formula, method, remark, log10 of the forward reaction rate per site in s⁻¹ at unit coverages and 200 °C, log10 of the forward reaction rate per site in s⁻¹ at unit coverages and 300 °C, log10 of the forward reaction rate per site in s⁻¹ at unit coverages and 400 °C, "lg(k_rev/s⁻¹) at 300 °C, site-normalised, unit coverages"
conversion of adsorbed CH2CHCH and adsorbed oxygen into adsorbed CHCHCH and adsorbed OH on Rh(100), harmonic transition-state theory on r2SCAN+rVV10//rev-vdW-DF2, "the same calculation in rev-vdW-DF2 missed its lab check on barriers; a lower path, on which other bonds change too, may exist", -0.7, 1.7, 3.4, -0.1